First-principles data

compound	system	method	remark	¹⁷O quadrupole coupling constant (C_Q) [MHz]
low-density a-InGaZnO4 model with ρ = 5.24 g·cm⁻³	O atom (bonded to 1 In, 1 Ga and 1 Zn; 3.17 Å from the defect) at an O vacancy holding two H (charge 0; as two H on metals; the missing O was bonded to 2 In and 2 Zn; nearest metals In at 1.9 Å, In at 2.2 Å, Zn at 2.3 Å, Zn at 2.3 Å and Ga at 3.4 Å)	LAK on r²SCAN geometries	such values missed their lab check; a learned potential made the glass; the sign means little, as η is near 1	-2.57